DFT results

CsLiZnTe<sub>2</sub> [I-4m2] / DFT-LDA (remark: without LO-TO splitting) / highest phonon wavenumber at q = 0 (without LO–TO splitting): 364 cm^-1
Hf2NbSnS8 [P2/m], -2% uniaxial strain along [001] / r2SCAN+D3(BJ) / unit cell dimension a: 5.894 Å / lattice parameter b: 3.574 Å / length of lattice vector c: 12.28 Å / ρ: 5.299 g cm⁻³ / average distance from each atom to its closest neighbor: 2.505 Å / minimum first-shell coordination distance d<sub>min</sub> of Nb: 2.468 Å
Cu<sub>3</sub>NbSeTe<sub>3</sub> [R3m] / GGA-PBEsol / ΔE<sub>f</sub>: -0.3 eV atom⁻¹
cubic barium hexafluorostannate (BaSnF6) [#225], +1.6% biaxial strain in the (111) plane, other dimensions held / G0W0+BSE / binding energy E<sub>bind</sub> of the lowest momentum-direct exciton: 3.382 eV / lowest bright exciton energy: 7.726 eV / real part of the complex refractive index at 589 nm with excitonic effects: 1.346
ordered W<sub>0.25</sub>Mo<sub>0.75</sub>O<sub>2</sub> [Immm], lattice fixed to that of WTi<sub>3</sub>O<sub>8</sub> / HSE06 hybrid DFT / calculated band gap: 0.0 eV
CS<sub>2</sub> [Cmce], 1 GPa / rev-vdW-DF2 (remark: doubtful: two programs disagree under rev-vdW-DF2) / electron effective mass: 0.77 m₀
SrMoWS<sub>6</sub> [C2/c] / GGA-PBEsol / energy per atom referenced to the C2 atomic arrangement: 0.008 meV atom⁻¹
MnNiGe [P6<sub>3</sub>/mmc], 90° spin spiral / GGA-PBEsol / total magnetic moment per atom: 0.0 μB per atom
ScHOSe [Cmc2<sub>1</sub>] / HSE06+D3 / calculated direct gap E<sub>g</sub>,dir: 3.480 eV / direction-averaged hole mass m<sub>h</sub> (harmonic mean): 0.732 m₀
Ni<sub>2</sub>Ge<sub>3</sub> [C2/c] / PET-OMat-S (machine-learned potential) / V/N: 16 A^3/atom
Co<sub>6</sub>HfZr<sub>2</sub>Si<sub>6</sub> [C2/m], +3.6% shear, axes [010] and [001] / CHGNet 0.3.0 (machine-learned potential) / E(ε) − E(0): 3.472 meV atom⁻¹ / tangential stress: 2.361 GPa
Ne [Fm-3m] / r2SCAN+D3(BJ) (remark: doubtful) / direction-averaged hole mass m<sub>h</sub> (harmonic mean): 5.436 m₀
Zn<sub>3</sub>Se<sub>2</sub>Te [I-4m2], uniaxial strain ε = +3% along [100] / r2SCAN meta-GGA / energy at which optical absorption first reaches 10 per micrometre: 2.939 eV / 589 nm reflectivity: 23.68 % / index of refraction at 589 nm: 2.885 / imaginary part of the refractive index at 589 nm: 0.169 / index of refraction at 193 nm: 1.832 / imaginary part of the refractive index at 193 nm: 2.121
Mn<sub>4</sub>Co<sub>2</sub>GaSi [P-4m2] / GGA-PBEsol (remark: doubtful) / ρ: 8.228 g cm⁻³ / average distance from each atom to its closest neighbor: 2.411 Å / unit cell dimension a: 3.950 Å / length of lattice vector c: 5.631 Å / mean distance between the gallium site and the 8 closest atoms: 2.453 Å
CoMnVS<sub>4</sub> [Cm], ↑↑ spin arrangement / HSEsol / calculated band gap: 0.0 eV
ordered TaSb<sub>0.5</sub>As<sub>0.25</sub>P<sub>0.25</sub> [P-3m1] / SevenNet-0 (machine-learned potential) / lowest q = 0 optical phonon frequency ν<sub>opt</sub> (minus sign if imaginary): 43.63 cm^-1
Hf4Se [Pm-3m] / GGA-PBEsol / V/N: 23 A^3/atom
Ti<sub>5</sub>Cu<sub>7</sub> [P-3m1] / EAM (force field) (remark: without LO-TO splitting) / highest phonon wavenumber at q = 0 (without LO–TO splitting): 374 cm^-1
HfTa<sub>2</sub>Fe<sub>3</sub> [P4/mmm] / DFT-LDA / ΔE<sub>f</sub>: -0.3 eV atom⁻¹
Pd3S [Cmcm], -2% biaxial strain in the (010) plane / r2SCAN meta-GGA / unit cell dimension a: 7.211 Å / lattice parameter b: 5.460 Å / length of lattice vector c: 6.279 Å / ρ: 9.440 g cm⁻³ / average distance from each atom to its closest neighbor: 2.326 Å / minimum first-shell coordination distance d<sub>min</sub> of Pd: 2.306 Å [measured: unstrained Pd3S (Ama2): density 9.58 g/cm³ (single crystal)]
Sr6Ga2O [Fm-3m] / r2SCAN meta-GGA / electronic DOS in a window of about ±0.2 eV centered on the Fermi energy: 1.174 states/eV per atom
B<sub>3</sub>Al<sub>5</sub>Sb<sub>7</sub>As [R3m] / PET-MAD-S 1.6+D3(BJ) (machine-learned potential) / Hill shear modulus: 38.41 GPa / VRH Young's modulus: 96.83 GPa / single-crystal elastic constant C11: 114.6 GPa / single-crystal elastic constant C12: 37.91 GPa / single-crystal elastic constant C13: 37.23 GPa / single-crystal elastic constant C33: 158.5 GPa
Ta<sub>5</sub>W<sub>4</sub>Co [P4/mmm] / PET-OMat-S (machine-learned potential) (remark: without LO-TO splitting) / highest phonon wavenumber at q = 0 (without LO–TO splitting): 206 cm^-1
SrAu2In2 [P4/nmm] / MS1 / calculated band gap: 0.0 eV
RuPt<sub>2</sub>AgAu<sub>4</sub> [R-3m] / MACE-MPA-0 (machine-learned potential) / V/N: 17 A^3/atom
KCuBi<sub>2</sub>O<sub>2</sub>Se<sub>2</sub> [P-4m2] / MACE-MPA-0 (machine-learned potential) (remark: without LO-TO splitting) / highest phonon wavenumber at q = 0 (without LO–TO splitting): 409 cm^-1
Ni<sub>3</sub>Fe [I4/mmm] / r2SCAN meta-GGA / longitudinal acoustic velocity (polycrystalline average): 6.176 km/s / polycrystalline transverse sound velocity: 3.315 km/s / Debye temperature from elastic constants: 497.9 K [measured: Ni3Fe (phase not stated): Debye temperature 400 K (calorimetric, approximate value, specific heat)]
C<sub>9</sub>H<sub>9</sub>NO<sub>2</sub> [P-1], +2.4% biaxial (001) strain at constant perpendicular cell length / HSE06+D3 / average distance from each atom to its closest neighbor: 1.132 Å / minimum first-shell coordination distance d<sub>min</sub> of N: 1.010 Å / longest N–X distance (X = first-shell neighbor): 1.023 Å
Cu2CdGeSe2Te2 [Fmm2], -2.4% uniaxial strain along [100] / GGA-PBEsol / electronic DOS in a window of about ±0.2 eV centered on the Fermi energy: 0.062 states/eV per atom / E(ε) − E(0): 2.884 meV atom⁻¹ / uniaxial normal stress (compression negative): -1.504 GPa
PbB<sub>2</sub>ZrO<sub>6</sub> [R-3] / PET-OMAD-S (machine-learned potential) / V/N: 12 A^3/atom
CS<sub>14</sub> [R-3m], 1 GPa / HSE06+D3 / volume strain ε<sub>V</sub>: -10.88 %
AuNi<sub>2</sub>InSb [P3m1] / r2SCAN meta-GGA / B<sub>0</sub>: 125 GPa